Calculated properties

r²SCAN shifted to the HSE06 gap run on Ba2BiO4 in C2, No. 5 finished: real refractive index (589 nm) = 1.29